Simulation summary

Task: estimate the r²SCAN-D4//ωB97X-D3(BJ) result for the gas-phase dissociative ionization e⁻ + ScCp2(SiH3) → ScCp(SiH3) + Cp⁺ + 2 e⁻ (remark: not checked against measurements).
Answer: thermodynamic threshold energy at 0 K 12.60 eV

Task: estimate the r²SCAN+rVV10 result for the reaction Ta-N + NH3 → Ta-NH2 + H-N of one molecule with one Ta-N bond in non-crystalline Ta₃N₅ (single representative site, r(Ta–N) = 2.04 Å, 6 N on the attacked Ta, 4 Ta on the leaving N, angles to the bond 99°/112°/127°) (remark: this method missed its lab check on reaction energies; a learned potential made the glass; other bonds change too; the search is unsure in glasses with a metal; the attacked bond doesn't fully break).
Answer: reaction energy relative to the gas-phase molecule and the pristine glass (negative = exothermic) 1.13 eV

Task: estimate the r2SCAN meta-GGA result for the V_{O}–Si_{Hf} complex in m-hafnia (O site type: 3 × Hf at mean 2.08 Å, spin polarization 0 μB at q = -2 and 1 μB at q = -3, metastable minimum used for q = -3) (remark: a lower electronic state was found; it has rearranged away from the named sites; one charge is never the lowest (negative U); such barriers missed their lab check, and real ones can be far lower).
Answer: classical electron trapping barrier from configuration-coordinate potential energy curves, defect charge -2 before capture 0.23 eV

Q: What does r²SCAN+rVV10 give for the reaction Ti(NMe2)4 → Ti(NMe2)3* + NMe2* (dissociative adsorption) on bare Pt(111) (1.07 nm² cell) (remark: not checked against measurements; its electronic state is in doubt; other bonds change too)?
A: The overall reaction energy, from the separated reactants to the product is -3.04 eV.

Q: What does rev-vdW-DF2 give for solid Mg2(dmamp)2(acac)2 (1 formula unit per primitive cell of the P-1 molecular crystal) (remark: this method missed its lab check on differences between like compounds; melting and decomposition are ignored; this method overstates metal-organics' vapor pressures, on average over tenfold; this functional's sublimation energies depend on the pseudopotentials)?
A: The base-10 logarithm of the vapor pressure in Pa at 100 °C is -0.7 and the base-10 logarithm of the vapor pressure in Pa at 150 °C is 1.7.

Q: What does LAK on r²SCAN geometries give for an O atom (of a hydroxyl; neighbours Ga at 1.88 Å (which has 4 O), Ga at 1.89 Å (4 O); H at 0.998 Å; 1.0 Å from the defect) at an O vacancy holding two H (charge +2; as one H on metal and a hydroxyl; the missing O was bonded to 2 Ga and 2 Zn; nearest metals Ga at 1.9 Å, Zn at 1.9 Å, Ga at 2.4 Å, Zn at 2.5 Å and Zn at 3.3 Å) in amorphous ternary oxide containing gallium and zinc in a mole ratio of 2 to 1 (remark: such values missed their lab check; a learned potential made the glass)?
A: The ¹⁷O quadrupole coupling constant (C_Q) is 5.99 MHz and the asymmetry parameter of the nuclear quadrupole interaction is 0.86.

Q: What does HISS give for interstitial H near the interface of Si2N2O on Si(001) (1.3 Å into the Si from interface 2, bonded to 2 Si at charge +1, bonded to 1 Si at charge -1, Fermi level at the VBM of Si, against H2 molecules) (remark: one site in one model; not checked against measurements)?
A: The defect formation energy in charge state +1 is -0.06 eV, the defect formation energy in charge state 0 is 0.95 eV and the defect formation energy in charge state -1 is 2.33 eV.

Task: estimate the optB86b-vdW result for single-layer HfS₂ stacked on polar single-layer CuGaP₂Se₆ (√3×√3 overlayer rotated by 30° on a 1×1 polar layer strained to match it, the polar layer's out-of-plane polarization pointing into HfS₂, which sits on the side holding the Cu) (remark: not checked against measurements; the polarity is only the starting one, as the polar layer doesn't keep both).
Answer: vacuum-aligned VBM (upper-side vacuum) -5.515 eV and conduction band edge Ec relative to the vacuum level on the upper side -5.309 eV

Q: What does G0W0@ωB97X-D3(BJ)//ωB97X-D3(BJ) give for gaseous Ir(acac)(cod) (name: (acetylacetonato)(1,5-cyclooctadiene)iridium) (remark: not checked against measurements)?
A: The IE of occupied level 7, numbered from the top with degenerate levels merged is 9.6 eV, the IE of occupied level 8, numbered from the top with degenerate levels merged is 10.6 eV, the IE of occupied level 9, numbered from the top with degenerate levels merged is 11.1 eV, the IE of occupied level 10, numbered from the top with degenerate levels merged is 11.4 eV, the IE of occupied level 11, numbered from the top with degenerate levels merged is 12.2 eV and the IE of occupied level 12, numbered from the top with degenerate levels merged is 12.2 eV.

Task: estimate the DD-RSH-CAM result for Pd_{Cd} in zinc-blende cadmium sulphide (F-43m).
Answer: PL FWHM (300 K, hole capture, initial charge -1) 0.33 eV

Task: estimate the rev-vdW-DF2//r²SCAN+rVV10 result for the removal of one surface atom as SiH2(g) on (100) surface of Si₀.₅Ge₀.₅, reconstructed p(2×2) with buckled dimers and initially bare, after adsorbing 8.2 H per square nanometre (surface unit cell of 1.23 nm²) (remark: not checked against measurements; a rebuilt layer, which a real surface needn't reach; an upper bound; one random arrangement of the alloy).
Answer: lowest removal energy found among the sites, with any ligands supplied by the surface 4.33 eV

Task: estimate the HSE06 on r²SCAN geometries result for an In atom (with a share of the trapped electrons; neighbours O at 2.19, 2.23, 2.27 and 2.29 Å; nearest metal In at 3.10 Å; 3.23 Å from the defect) at interstitial H (charge -1; as a hydroxyl; nearest metals In at 2.7 Å, In at 2.8 Å, Zn at 2.9 Å, In at 3.2 Å and In at 3.3 Å) in amorphous indium gallium zinc oxide with an atomic ratio of In:Ga:Zn = 10:1:1 (remark: such values missed their lab check, which had only other elements; a learned potential made the glass; it may ionize in a larger cell; metals trap two of the electrons, and in HSE06 such forms are almost never as stable as charge +1).
Answer: C_Q (e²qQ/h) of ¹¹⁵In 281 MHz and asymmetry parameter of the nuclear quadrupole interaction 0.63

Task: estimate the rev-vdW-DF2//r²SCAN+rVV10 result for the etch step *Ga + *NH2 + HF(g) → *Ga-F + NH3(g) (HF turning NH2 into NH3; once the site has reacted with 1 HF) on GaN(10-10) with coadsorbed NH₂ (one on each surface Ga) and H (one on each surface N) (0.99 nm² supercell) (remark: not checked against measurements; a better way to the gas may need less).
Answer: desorption energy of the gas-phase product 0.15 eV

Q: What does LAK on r²SCAN geometries give for an O atom (bonded to 1 Ga and 3 Zn; 3.98 Å from the defect) at an O vacancy (charge +2; the missing O was bonded to 4 Zn; nearest metals Zn at 2.2 Å, Zn at 2.6 Å, Zn at 2.8 Å, Ga at 3.1 Å and Zn at 3.3 Å) in amorphous ternary oxide containing gallium and zinc in a mole ratio of 1 to 2 (remark: such values missed their lab check; a learned potential made the glass; includes a lasting rearrangement of the glass)?
A: The ¹⁷O quadrupole coupling constant (C_Q) is -2.06 MHz.

Q: What does r²SCAN on HSE06 geometries give for the Si_{Zr}–C_{O} complex in monoclinic zirconium dioxide (P2₁/c) (charge +1, spin 1/2, on the O site with 4 Zr at a mean 2.21 Å, about C1 symmetry, nucleus: C with 1 O at 1.43 Å, 1 Si at 1.86 Å and 2 Zr at 2.38 to 2.79 Å, part of the defect and with the most spin) (remark: this charge is never the stable one)?
A: The Voronoi atomic spin population ρ is 0.722 electrons.

Task: estimate the ωB97M-V//ωB97X-D3(BJ) result for the gas-phase ligand exchange TiH(N(CH3)2)2Cl + SiH4 → TiH2(N(CH3)2)2 + SiH3Cl (remark: not checked against measurements; a lower saddle may exist; one step's saddle wasn't found in DFT).
Answer: H(TS) − ΣH(isolated starting reactants) at 298 K for step 1 of 2 on the singlet path 118.1 kJ mol⁻¹